Computed values

- In atom adsorbed on the surface of a freestanding 1T-ZrS2 monolayer: r2SCAN+rVV10 (remark: a shallow level, mostly set by the cell's size; depends on the cell's size; such values missed their lab check) transition level ε(0/+1) measured from the VBM 1.32 eV, transition level ε(0/+1) measured down from the CBM 0.21 eV, absolute (+1/0) transition level (vacuum level = 0) -5.48 eV
- Ce-doped polar orthorhombic ZrO2 (Pca2₁) with Ce on 12.5% of cation sites, (111) film at 0% biaxial strain, one quasi-random Zr28Ce4O64 cell, uniform polarization reversal through the tetragonal structure: HSE06 on r2SCAN+rVV10 geometries (remark: not checked against measurements) activation barrier for ferroelectric switching 24.6 meV per formula unit
- complex of Al(SiCl3)(CH3)2 with SiCl4 resulting from gas-phase silyl group transfer between Al(CH3)2Cl and Si2Cl6, singlet: ωB97X-D3(BJ) Si–Cl distance (bond formed in the reaction) 2.06 Å, Mayer bond index of the Si-Cl bond that the reaction creates 1.07
- gaseous SbCl3(SMe2), name: trichloro(dimethyl sulfide)antimony: ωB97M-V//ωB97X-D3(BJ) Sb 5p contribution to the orbital occupied by the extra electron at the optimized anion geometry 74 %, Cl 3p contribution to the orbital occupied by the extra electron at the optimized anion geometry 22 %, root-mean-square radius of the excess electron's orbital at the optimized anion geometry 2.0 Å
- alpha-Al2O3, (Zr_Al–Zr_Al) defect complex, charge -1, spin 1/2, about Ci symmetry, nucleus: Al with 6 O at 1.85 to 2.00 Å, 3.55 Å from the atom with the most spin, mean of 2 alike: PBEsol on HSE06 geometries (remark: the isotropic part lacks core polarization) ²⁷Al Fermi contact coupling A_iso 8.46 MHz, axial part b of the aluminum-27 hyperfine interaction (A∥ = A_iso + 2b) 0.54 MHz
- perovskite cell of 8 CaTiO3 units with co-substitution of 2 Ca by Nd and 2 Ti by Al, one quasi-random cell, stress-free, space group Pm: PBEsol (remark: not checked against measurements) lowest zone-center optical phonon frequency of the 40-atom cell without LO-TO splitting 49 cm^-1, highest Γ-point optical phonon frequency (40-atom cell, without LO-TO splitting) 796 cm^-1
- a-In–Ga–Zn–O with cation ratio In:Ga:Zn = 3:2:1, O atom (neighbours Ga at 1.84 Å (which has 4 O), Ga at 2.08 Å (6 O), In at 2.13 Å (4 O), In at 2.39 Å (6 O)), defect-free, quenched sample 5: HSE06 ΔSCF on r2SCAN geometries (remark: not checked against measurements; a learned potential made the glass) XPS chemical shift ΔEb of the O 1s level relative to its mean in the defect-free film 0.60 eV
- B on Mo's site in amorphous MoN, mean over sites: r2SCAN (remark: a learned potential made the glass) Bader charge on the B atom 1.57 e, V_Bader(B) 4.2 Å^3, B magmom 0 μ_B, shortest interatomic distance from B 1.44 Å
- zinc indium gallium oxide (ZnInGaO4) (R3m), Cd_In: DD-RSH-CAM (remark: this charge state isn't settled) off-centre displacement of the Cd atom at charge +1 0.11 Å
- reaction Ir(C2H4)2(acac)* → Ir(C2H4)2* + acac* on Ir(111) precovered with 11.2 Al per nm², 1.61 nm² cell, acac: acetylacetonate: RPBE//rev-vdW-DF2 (remark: the surface itself rearranges; the search may have missed a lower arrangement of the layer; DFT didn't follow the whole path) saddle-point energy with respect to the gaseous reactant -1.07 eV
- vanadium nitride (V2N) (P-31m), vacancy-assisted Ge migration, on V's site, paired with a vacancy of V: r2SCAN (remark: not checked against measurements; the host rearranges differently round the pair and the lone vacancy) Eb(solute–vacancy), with Eb > 0 for attraction 1.14 eV
- a-SiO2 on a-InGaZnO4, O atom (bonded to 1 Ga at 1.92 Å, 2 Zn at 2.09 to 2.12 Å and 1 In at 2.17 Å; 2.8 Å from the defect's centre; 4.4 Å into the amorphous InGaZnO4 from the interface) at an O vacancy (charge 0; 2.2 Å into the amorphous InGaZnO4 from the interface) in a stack: r2SCAN ΔSCF on HSE06 geometries (remark: atoms' shifts narrowly missed their lab check; one small model of the interface) O 1s chemical shift from the average binding energy in the bulk-like region of the amorphous InGaZnO4 in the absence of the defect 0.30 eV
- amorphous In-Zn-O with In:Zn = 2:1, In atom (with a share of the trapped electrons; neighbours O at 2.11, 2.22, 2.35 and 2.47 Å; nearest metal In at 2.85 Å; 1.99 Å from the defect) at an O vacancy holding one H (charge -1; as H on metal; the missing O was bonded to 3 In; nearest metals In at 1.9 Å, In at 2.0 Å, In at 2.7 Å, Zn at 3.0 Å and Zn at 3.1 Å): r2SCAN (remark: a learned potential made the glass; it may ionize in a larger cell; metals trap two of the electrons, and in HSE06 such forms are almost never as stable as charge +1) increase in s-electron count within the atomic sphere relative to the same atom without the defect 0.14
- monoclinic HfO2 (P21/c), (In_Hf–Y_Hf) defect complex, charge -1, spin 1/2, about C1 symmetry, nucleus: O with 4 Hf at 2.14 to 2.26 Å, 2.69 Å from the atom with the most spin: PBEsol on HSE06 geometries (remark: this charge is never the stable one) isotropic ¹⁷O HFCC -1.86 MHz, ¹⁷O dipolar hyperfine coupling T (A∥ = a_iso + 2T) -5.64 MHz, ¹⁷O NQCC 0.71 MHz, net spin within the atom's Voronoi cell 0.033 electrons
- Cr at the Σ17 (530)[001] symmetric tilt boundary in bcc Mo, one solute atom per 0.87 nm²: RPBE (remark: only its sign in r2SCAN was checked against measurements) Rice-Wang embrittlement energy per solute atom, signed negative for embrittlers and positive for cohesion enhancers, solute not redistributed after cleavage 0.29 eV
- reaction MoBr* → Mo* + Br* on Mo/Si-terminated tetragonal MoSi2(110): optB88-vdW//rev-vdW-DF2 (remark: the same calculation in rev-vdW-DF2 missed its lab check; the saddle has no imaginary mode on a rigid slab) activation energy from the adsorbed reactant 0.84 eV
- HCOO adsorbed on Rh(111) precovered with 1.9 (MeCp) per nm², 1.57 nm² cell: rev-vdW-DF2 net charge of the adsorbed species by Bader analysis -0.60 e, work function change upon adsorption, ΔΦ -0.03 eV, upper end of the adsorbate's harmonic vibrational spectrum 2893 cm^-1
- magnesium substituted for cobalt at the Σ11 (113)[1-10] symmetrical tilt grain boundary in fluorite-structured CoSi2, substituting for Co 0.5 Å from the boundary plane, one solute atom per 0.94 nm²: r2SCAN (remark: not checked against measurements) segregation energy from its most stable form, off the lattice sites beside an empty Co site, in bulk CoSi2 (negative if bound) -2.34 eV
- missing nitrogen atom with 2 added hydrogen atoms near the Si(001)/Si3N4 interface, 2.1 Å into the amorphous Si3N4 from interface 1: HSE06 (remark: one site in one model) net spin moment, q = +1 0.00 μ_B
- neodymium-doped ZrO2 in the polar Pca2_1 phase, Nd on 6.25% of cation sites with compensating V_O on 1.56% of O sites, clamped to the polar phase's (111) plane at -2% biaxial strain, in its own lowest orientation, one quasi-random Zr30Nd2O63 cell: LDA (remark: not checked against measurements) smallest of the three pseudocubic lattice parameters 5.029 Å, length of the middle pseudocubic axis 5.057 Å, longest pseudocubic lattice constant 5.183 Å
- zinc-blende ZnS, (Na_Zn–V_S) defect complex, in its lowest form at each charge: HSE06 (remark: not checked against measurements) formation enthalpy change ΔHf of the defect (q = -1, EF = E_VBM) at -1.5% hydrostatic volumetric strain -107 meV, formation enthalpy change ΔHf of the defect (q = -1, EF = E_VBM) at +1.5% hydrostatic volumetric strain 87 meV, strain-induced change in formation energy of the defect in charge state -1 with the Fermi level at the valence band maximum, most favourable orientation, (001) biaxial strain of -2% -197 meV, strain-induced change in formation energy of the defect in charge state -1 with the Fermi level at the valence band maximum, most favourable orientation, (001) biaxial strain of +2% -21 meV, ΔE_form (-1% strain, uniaxial stress ∥ [110], q = -1, EF at VBM, most stable orientation) -95 meV, ΔE_form (+1% strain, uniaxial stress ∥ [110], q = -1, EF at VBM, most stable orientation) -21 meV
- Sn at the Σ5 symmetric tilt GB in bcc W with boundary plane (310) and tilt axis [001], 1.26 solute atoms per nm²: r2SCAN (remark: this method missed its lab check) strongest-binding-site segregation energy, relative to the most stable site in bulk W (negative if bound) -1.03 eV
- a-In–Ga–Zn–O with cation ratio In:Ga:Zn = 5:1:6, H atom (neighbours Zn at 1.73 Å (which has 3 O), In at 2.06 Å (5 O); nearest O at 2.51 and 2.67 Å) at an O vacancy holding one H (charge 0; as H on metal; the missing O was bonded to 2 In and 2 Zn; nearest metals Zn at 1.9 Å, In at 2.0 Å, In at 2.0 Å, Zn at 2.3 Å and Zn at 3.1 Å): HSE06 on r2SCAN geometries (remark: not checked against measurements; a learned potential made the glass; it may ionize in a larger cell; this form is never the stable one in HSE06) ¹H a_iso 88 MHz, smallest-magnitude eigenvalue of the ¹H hyperfine matrix 84.0 MHz, middle eigenvalue of the ¹H hyperfine matrix (ordered by magnitude) 84.0 MHz, strongest principal hyperfine coupling to the hydrogen-1 nucleus 95.0 MHz
- AlN:Ca,Zr (8.33 and 8.33 cat%, respectively), layered hexagonal structure with the layers fixed flat, clamped to the wurtzite phase's (0001) plane at -1% biaxial strain, one quasi-random Al40Ca4Zr4N48 cell: HSE06 on r2SCAN+rVV10 geometries (remark: not checked against measurements) valence band offset (this phase's VBM minus the wurtzite film's, aligned on the anions) 0.83 eV, bottom of the conduction band relative to that in the wurtzite film after aligning at the anion sites 0.11 eV
- buckled-dimer Si0.5Ge0.5(100)p(2×2) surface without adsorbates, S atom (bonded to 2 H, and to Si of the surface) of intact adsorbed H2S, coverage 0.82 per nm²: r2SCAN ΔSCF on r2SCAN+rVV10 geometries (remark: its lab check passed, but had no case like this; one random arrangement of the alloy; at best metastable, as a reacted form is lower) EB(S 2p3/2) (adsorbate-free surface E_vac = 0, calibrated to one experimental line) 169.34 eV
- H-covered InN(0001), reaction NH3(g) + H* → NH2* + H2(g) (exchange with a surface group; the molecule's H atom bonds to the surface group's H atom, and the rest of the molecule stays on the surface) at a surface In atom, H on three top atoms in four, 1.30 nm² cell: r2SCAN+rVV10 (remark: not checked against measurements) binding energy before reaction (negative if bound) -1.64 eV, reaction energy from separated reactants to separated products -0.53 eV, energy of reaction from isolated reactants to adsorbed products, before any product desorbs -0.60 eV, energy of desorption of the gaseous product 0.07 eV
- a-InGaZnO (In:Ga:Zn = 4:2:3) with one O atom replaced by F, at an O site originally bonded to Zn at 2.08 Å, In at 2.11 Å, In at 2.18 Å, In at 2.21 Å: DD-PBE0 (remark: a learned potential made the glass; not checked against measurements; one site in one model) Fermi level, counted upwards from the conduction band minimum, at which the ion takes two electrons and parts into a neutral O vacancy and a distant ion (charge +1) 0.28 eV
- the gas-phase dissociation VCl3(OSiMe3) → VCl2(OSiMe3) + Cl: ωB97M-V//ωB97X-D3(BJ) (remark: not checked against measurements) BDE at 0 K 3.00 eV
- uncoated rutile-phase SnO2(110), ordered monolayer of the phosphonic acid C12H24F3O3P (R-PO(OH)2 → RPO3H* + H*, R = 12,12,12-trifluorododecyl, H* on a surface anion), 3.11 molecules per nm², 2 per cell: r2SCAN+rVV10 on rev-vdW-DF2 geometries (remark: not checked against measurements; sensitive to the slab's thickness; a proton has passed between the heads, so the equation gives their average form) ΔE_rxn per molecule (vs uncoated surface + gas, negative if favourable) -4.68 eV
- pristine AlN(10-10), N atom (bonded to 2 C and Hf, and to Al of the surface; one of 3 alike) of intact adsorbed Hf(NEtMe)4, coverage 0.59 per nm²: r2SCAN ΔSCF on r2SCAN+rVV10 geometries (remark: its lab check passed, but had no case like this; partly dissociated, with a bond stretched by over 18%; at best metastable, as a reacted form is lower) EB(N 1s) (adsorbate-free surface E_vac = 0, calibrated to one experimental line) 403.32 eV, N 1s CLS relative to the substrate component 2.21 eV, N 1s core-level shift excluding final-state screening, relative to the same line of the substrate 1.84 eV, final-state (screening) contribution to the N 1s binding energy shift from the substrate line 0.37 eV
- O vacancy near the interface of SiO2 deposited on the polar faces of GaN, 6.1 Å into the amorphous SiO2 from interface 1, the Ga face, (0001), of GaN against SiO2, total charge 0, reaction: Si-Si + H2 → Si-H + H-Si: r2SCAN+rVV10 (remark: one path at one site in one model; may include a change elsewhere in the stack; not checked against measurements) Ea (forward) 2.01 eV, reverse reaction barrier 3.75 eV, ΔE = E_final − E_initial -1.73 eV
- HfZrO4 (Pc), Co on Hf's site, polar orthorhombic phase, Hf and Zr in alternate (001) planes, charge 0, spin 5/2, about C1 symmetry, nucleus: O with 1 Co at 1.96 Å and 2 Zr at 2.05 to 2.17 Å, 1.96 Å from the atom with the most spin: DD-PBE0 on HSE06 geometries (remark: a lower, rearranged state exists) isotropic ¹⁷O HFCC -13.4 MHz, ¹⁷O dipolar hyperfine coupling T (A∥ = a_iso + 2T) -4.20 MHz, ¹⁷O NQCC -2.92 MHz, net spin within the atom's Voronoi cell 0.201 electrons